Calculated properties

| Compound | Symmetry | Method | Electron band mass [m0] |
|---|---|---|---|
| MgMoO₄ | I4₁/amd | DFT-PBEsol | 1.54 |